Computed values

Crystal	Symmetry	Method	Shortest Au–X distance (X in the first shell) [Å]	First-shell Au bond distance (max.) [Å]
V2Au	C2/m, No. 12	r²SCAN	2.726	3.320